* threefold-coordinated Si with a dangling bond and three Si neighbours near the interface of SiO2 with Si0.75Ge0.25(001) pseudomorphically strained to Si, 0.8 Å into the Si0.75Ge0.25 from interface 2, total charge -1, reaction: Si-H + H in a bond of the channel → bare Si + H2: HISS (remark: one path at one site in one model; the bonds that change differ from those named; the reactants have a lower arrangement; the same calculation in HSE06 missed its lab check) energy of the initial state relative to the neutral dangling bond alone, H2 in the gas and an electron at the conduction edge of Si0.75Ge0.25 0.07 eV
* near-interface Si dangling-bond defect (two Ge neighbors, one O neighbor) in HfO2/SiO2/strained Si0.75Ge0.25(001) (lattice-matched in plane to Si), 0.4 Å into the Si0.75Ge0.25 from interface 4, the lower (001) face of Si0.75Ge0.25 against SiO2, total charge -1, reaction: Si-H + H in a bond of the channel → bare Si + H2: HISS (remark: one path at one site in one model; the bonds that change differ from those named; the same calculation in HSE06 missed its lab check) energy of the initial state relative to the neutral dangling bond alone, H2 in the gas and an electron at the conduction edge of Si0.75Ge0.25 -1.08 eV, energy of the transition state relative to the neutral dangling bond alone, H2 in the gas and an electron at the conduction edge of Si0.75Ge0.25 0.71 eV